Calculated properties

crystal	symmetry	case	functional	remark	N$_p$↑ − N$_p$↓ in the atom's PAW sphere [electrons]
tetragonal TiSrO$_3$	I4/mcm, #140	Co on the Ti site, charge -1, spin 2, about C1 symmetry, nucleus: O with 1 Ti at 1.87 Å, 1 Co at 2.01 Å and 4 Sr at 2.68 to 2.80 Å, 2.01 Å from the atom with the most spin, mean of 4 alike	HSE	the ground state is unsure; some of the distortion may be the host's own	0.071